1. Mg2HgTe3 in Cc, No. 9: MACE-MPA-0 (machine-learned potential) formation enthalpy -0.66 eV/atom
2. InMnI3 in C2/m, No. 12: optB88-vdW (remark: not the ground state; doubtful: it includes the strain energy of another functional's geometry) formation enthalpy -0.82 eV/atom
3. Hf5ZrVSb2 in Amm2, No. 38: MACE-MPA-0 (machine-learned potential) formation enthalpy -0.34 eV/atom
4. Sc4InBiN2 in P-6m2, No. 187: r²SCAN formation enthalpy -1.33 eV/atom
5. Ti3Ru2Fe in P4/mmm: SCAN+rVV10 formation enthalpy -0.75 eV/atom
6. Hf3S2Se2Te2 in C2, No. 5: rev-vdW-DF2 formation enthalpy -1.28 eV/atom
7. double perovskite La2MnNiO6 in P2_1/c, No. 14: BEEF-vdW (remark: doubtful: it includes the strain energy of another functional's geometry) formation enthalpy -2.54 eV/atom
8. GeSc2Te4 in I-4, No. 82: vdW-DF-cx formation enthalpy -0.63 eV/atom
9. Sr8AsP5 in I-4: PET-MAD-S 1.6 (machine-learned potential) formation enthalpy -1.26 eV/atom
10. ZrCu2Ga in Fm-3m, No. 225: HSE06 (remark: doubtful: it includes the strain energy of another functional's geometry) formation enthalpy -0.35 eV/atom
11. V2CuNi in C2/m, No. 12: SevenNet-l3i5 (machine-learned potential) (remark: doubtful: it relaxed to a cell whose proportions differ from the given one's by over 8%) formation enthalpy -0.01 eV/atom
12. SrAg2Zn in R3m: LDA formation enthalpy -0.18 eV/atom